tetragonal MnFeZrGe₂ [I4̄m2] by PBEsol+DMFT => maximum long-time d-shell magnetic moment in the paramagnetic phase 2.593 μ_B, highest instantaneous on-site magnetic moment of the d electrons 2.966 μ_B
2H-NbSe<sub>2</sub> [P6<sub>3</sub>/mmc] by PBEsol+DMFT => maximum long-time d-shell magnetic moment in the paramagnetic phase 0.281 μ_B, highest instantaneous on-site magnetic moment of the d electrons 1.712 μ_B